First-principles data

At the DFT-r2SCAN level, beryllium interstitial in amorphous Ta₂N (seeded in the largest open-volume sites and relaxed, site-averaged) (remark: a learned potential made the glass) shows a magnetic moment of Be at the saddle point of the lowest-barrier hop of 0.0 μ_B and a nearest-neighbor distance of Be at the saddle point of the lowest-barrier hop of 1.72 Å.